Calculated properties

When P diffusion via the O-Si⁴⁺-O pathway in amorphous SiO2 (model D, site 128, Si-O-Si bond angles of 150° and 133°) is calculated with r2SCAN (CP2K, relaxed, arrangements: 3), the reaction energy ΔE for the diffusion step is -1.80 eV.
We ran r2SCAN (VASP, relaxed, arrangements: 3, repeats: 1x2x1, spin orbit: False) on the As atom migrating along Si(0)–Si(II)–O in Si(001)–SiO2 interface model A (entry 32, 2.36 Å Si–Si bond, 142° Si–O–Si angle) strained by -1.2% and found that its reaction energy ΔE for the diffusion step is 0.210 eV.
When the O→Si⁴⁺→CH2 hop of P around site 36 in Si(111)/SiO2 interface model A (CH2 on the O site, Si-O-Si bond angles of 159° and 132°) is calculated with HSE06 (CP2K, on relaxed structures, auxiliary basis: admm-tzp, mesh: 1), the reaction energy ΔE for the diffusion step is 0.02 eV.
We ran HSE06 (VASP, on relaxed structures) on O hopping along O-Si⁴⁺-O in amorphous SiO2, model B (around 1: Si-O-Si 117° and 130°) and found that its reaction energy ΔE for the diffusion step is -0.08 eV.
We ran PET-MAD (a learned potential) on Pb migration along the Si⁰-Ge-O path with Ge replacing Si²⁺ at the Si(001)/SiO2 interface under +2.5% strain (model A, entry 3, Si-Si bond length 2.40 Å, Si-O-Si bond angle 126°) and found that its reaction energy ΔE for the diffusion step is -3.26 eV.
When the silicon atom hopping along the O-Si⁴⁺-O linkage in model A of the amorphous SiO2 network (around site 30, Si-O-Si bond angles of 127° and 132°) is calculated with HSE06 (CP2K, on a learned potential's structure, auxiliary basis: admm-tz2p, cutoff ry: 800), the reaction energy ΔE for the diffusion step is 1.47 eV.
When boron migrating through the Si⁰-Si³⁺-O linkage (entry 6, Si-Si distance 2.39 Å, Si-O-Si bond angle 125°) in model E of the SiO2/Si(110) interface with total charge +1 is calculated with HSE06 (VASP, on a learned potential's structure), the reaction energy ΔE for the diffusion step is -0.530 eV.
We ran HSE06 (VASP, on a learned potential's structure, mesh: 2) on S hopping along Si⁰-Si¹⁺-O at a Si(111)/SiO2 interface, model C (entry 30: Si-Si 2.53 Å, Si-O-Si 135°) and found that its reaction energy ΔE for the diffusion step is 4.21 eV.